First-principles data

| crystal | system | functional | remark | longest Ti-N bond length in the adsorbate [Å] | longest C-N bond length in the adsorbate [Å] | longest Ti-Cl bond length in the adsorbate [Å] |
|---|---|---|---|---|---|---|
| Ti(N(CH3)2)2Cl2 adsorbed on Al-terminated Al3Ti(110) precovered with 8.6 Cl per nm² | 1.4 nm² cell | rev-vdW-DF2 | the surface itself rearranges; may include a further rebuilding of the surface; the layer is metastable | 1.88 | 1.46 | 2.26 |